Simulation summary

We ran PET-MAD-S 1.6 (machine-learned potential) on Cs5F4Cl in C2/m (remark: without LO-TO splitting) and found that its ω_max(Γ) is 204 cm^-1.
When a neutral vacancy on the scandium sublattice (9-fold site) in Sc2Zr2BiAs in I4mm, No. 107 (cell size N_atoms = 30) is calculated with DFT (r2SCAN), the mean density of states in a window of roughly ±0.4 eV centred on EF is 0.800 states/eV per atom.